Computed values

Crystal, Space group, Functional, Remark, Extinction coefficient at 589 nm
tetragonal CaCu2GeS4, I-42m, HSE06, doubtful: two programs disagree under PBEsol, 0.000